Simulation summary

Within PBEsol on HSE06 geometries, C on O's site next to La on Hf's site in monoclinic HfO2 (P21/c) (charge 0, spin 1/2, on the O site with 4 Hf at a mean 2.20 Å, about C1 symmetry, nucleus: Hf with 6 O at 2.02 to 2.21 Å and 1 C at 2.49 Å, 2.49 Å from the atom with the most spin) (remark: the isotropic part lacks core polarization) is found to have an isotropic component of the ¹⁷⁷Hf hyperfine tensor of 72.6 MHz and a dipolar ¹⁷⁷Hf hyperfine coupling constant T (A∥ = a_iso + 2T) of 11.4 MHz.